LaRhSiH (P4/nmm) | r²SCAN | magnetic moment 0.00 μB per atom
Br<sub>2</sub>Cl<sub>5</sub>Cs<sub>3</sub>Pb<sub>2</sub> (I4/mmm) | r2SCAN+rVV10 | magnetic moment 0.00 μB per atom
Y3C3SCl (C2/m) | r2SCAN+rVV10 | magnetic moment 0.00 μB per atom
RhSi (Pm-3m) | r²SCAN | magnetic moment 0.00 μB per atom
PdPtZn<sub>2</sub> (P4/mmm) | r²SCAN | magnetic moment 0.00 μB per atom
WC-type AsTa | r²SCAN | magnetic moment 0.00 μB per atom
GaSbSe (P3m1) | r2SCAN+rVV10 | magnetic moment 0.00 μB per atom
CaSiC (Cmcm) | r2SCAN+rVV10 | magnetic moment 0.00 μB per atom